DFT results

| compound | system | theory | remark | result |
|---|---|---|---|---|
| amorphous InGaZnO_x (In/Ga/Zn molar ratio 3/1/2) | Ga atom (bonded to 5 O; 2.38 Å from the defect) at interstitial H (charge -1; as a hydroxyl; nearest metals Zn at 2.3 Å, Ga at 2.4 Å, Zn at 2.7 Å, In at 2.8 Å and Ga at 2.8 Å) | LAK on r²SCAN geometries | such values missed their lab check; a learned potential made the glass; it may ionize in a larger cell; metals trap two of the electrons, and in HSE06 such forms are almost never as stable as charge +1; includes a lasting rearrangement of the glass | quadrupole coupling C_Q of ⁷¹Ga -19.9 MHz |
| a-InGaZnO4 (cooling rate 270 K/ps) | Ga atom (bonded to 4 O at 1.83 to 1.84 Å), no defects, quench #2 | DFT (r2SCAN) | such values missed their lab check; a learned potential made the glass; the sign means little, as η is near 1 | quadrupole coupling C_Q of ⁷¹Ga -13.2 MHz; field-gradient asymmetry η 0.97 |